Relaxed structures from a DFT study of the reaction Al(C2H5)3* → Al(C2H5)2* + C2H5* on Al-terminated θ-CuAl2(001) precovered with 1.1 iPr-amd per nm²

They can include metastable forms and reference structures, such as a clean host or a free molecule. Learned potentials proposed many of the starting structures, and made any amorphous part.

A slab (Al80C16Cu30H34N4), relaxed in rev-vdW-DF2 with the first 60 atoms held:
164
Lattice="13.5152 0 0 0 13.5152 0 0 0 25" pbc="T T F"
Al 2.275 0.068 6
Al 5.474 0.428 6
Al 13.447 2.275 6
Al 3.131 2.635 6
Al 7.681 2.771 6
Al 10.88 3.131 6
Al 5.338 4.978 6
Al 8.537 5.338 6
Al 13.087 5.474 6
Al 2.771 5.834 6
Al 10.744 7.681 6
Al 0.428 8.041 6
Al 4.978 8.177 6
Al 8.177 8.537 6
Al 2.635 10.384 6
Al 5.834 10.744 6
Al 10.384 10.88 6
Al 0.068 11.24 6
Al 8.041 13.087 6
Al 11.24 13.447 6
Cu 0 0 7.218
Cu 9.461 1.352 7.218
Cu 5.406 2.703 7.218
Cu 1.352 4.055 7.218
Cu 10.812 5.406 7.218
Cu 6.758 6.758 7.218
Cu 2.703 8.109 7.218
Cu 12.164 9.461 7.218
Cu 8.109 10.812 7.218
Cu 4.055 12.164 7.218
Al 3.987 0.924 8.435
Al 7.186 1.284 8.435
Al 11.736 1.419 8.435
Al 1.419 1.779 8.435
Al 9.393 3.627 8.435
Al 12.591 3.987 8.435
Al 3.627 4.122 8.435
Al 6.826 4.482 8.435
Al 1.284 6.33 8.435
Al 4.482 6.69 8.435
Al 9.033 6.826 8.435
Al 12.232 7.186 8.435
Al 6.69 9.033 8.435
Al 9.889 9.393 8.435
Al 0.924 9.529 8.435
Al 4.122 9.889 8.435
Al 12.096 11.736 8.435
Al 1.779 12.096 8.435
Al 6.33 12.232 8.435
Al 9.529 12.591 8.435
Cu 0 0 9.653
Cu 9.461 1.352 9.653
Cu 5.406 2.703 9.653
Cu 1.352 4.055 9.653
Cu 10.812 5.406 9.653
Cu 6.758 6.758 9.653
Cu 2.703 8.109 9.653
Cu 12.164 9.461 9.653
Cu 8.109 10.812 9.653
Cu 4.055 12.164 9.653
Al 2.295 0.046 10.818
Al 5.452 0.401 10.842
Al 3.131 2.59 10.759
Al 7.677 2.761 10.828
Al 10.935 3.115 10.8
Al 5.305 4.981 10.782
Al 8.529 5.3 10.803
Al 13.116 5.504 10.781
Al 10.749 7.69 10.815
Al 0.432 8.039 10.844
Al 4.973 8.213 10.771
Al 8.209 8.535 10.807
Al 2.609 10.375 10.772
Al 5.824 10.758 10.836
Al 10.384 10.898 10.807
Al 0.092 11.22 10.798
Al 7.989 13.09 10.767
Al 11.244 13.434 10.812
Al 13.496 2.271 10.886
Al 2.744 5.834 10.861
Cu 9.482 1.355 12.117
Cu 10.806 5.396 12.106
Cu 6.784 6.737 12.105
Cu 2.673 8.069 12.111
Cu 12.207 9.461 12.141
Cu 8.055 10.818 12.15
Cu 4.053 12.137 12.115
Cu 5.399 2.612 12.154
Cu 1.385 4.074 12.192
Cu 0.052 13.508 12.157
Al 7.187 1.077 12.995
Al 1.802 1.665 13.007
Al 3.714 4.165 13.006
Al 4.517 6.672 13.041
Al 12.353 7.098 12.992
Al 6.526 9.018 12.975
Al 1.721 11.816 13.016
Al 12.015 11.771 13.035
Al 11.78 1.488 13.079
Al 9.344 3.642 13.071
Al 12.599 3.999 13.101
Al 6.833 4.447 13.078
Al 9.068 6.89 13.065
Al 9.895 9.379 13.074
Al 4.029 9.864 13.102
Al 9.516 12.586 13.075
Al 1.374 6.338 13.405
Al 0.907 9.243 13.398
Al 6.243 12.086 13.362
Al 4.309 0.673 13.481
H 7.235 10.369 15.052
H 13.247 10.587 15.104
H 2.744 4.953 15.209
N 1.664 6.679 15.329
N 0.739 8.823 15.297
N 5.981 11.957 15.294
N 4.568 0.306 15.397
H 3.472 2.034 15.402
H 11.603 8.936 15.831
C 6.811 10.895 15.93
C 2.355 5.574 16.04
C 1.24 7.776 15.975
C 0.008 9.937 15.962
H 8.584 12.149 16.018
C 5.207 12.798 15.996
H 1.944 0.291 16.086
H 0.66 4.219 16.095
C 3.834 1.336 16.185
H 5.111 9.557 16.212
H 4.128 6.811 16.296
H 5.535 2.651 16.436
H 1.822 11.058 16.372
C 12.175 9.525 16.564
H 6.678 8.887 16.705
C 6.063 9.801 16.708
C 8.04 11.442 16.664
C 2.543 0.827 16.839
C 1.397 4.646 16.794
H 4.316 5.139 16.848
C 3.615 5.987 16.816
H 11.592 10.43 16.799
H 8.721 10.609 16.902
C 0.853 10.855 16.855
H 0.33 11.817 16.971
C 4.751 2.198 17.062
H 1.944 1.68 17.19
H 1.964 3.815 17.239
H 4.166 3.009 17.519
C 1.367 7.875 17.48
H 12.258 8.934 17.487
C 5.006 12.53 17.472
H 0.842 5.14 17.603
H 4.258 11.729 17.584
H 7.802 11.958 17.606
H 2.699 0.155 17.691
H 2.281 8.435 17.731
H 5.864 10.061 17.756
H 5.248 1.655 17.877
H 3.423 6.296 17.852
H 0.522 8.412 17.914
H 1.037 10.453 17.86
H 5.928 12.192 17.949
H 1.425 6.899 17.959
H 4.643 13.398 18.017
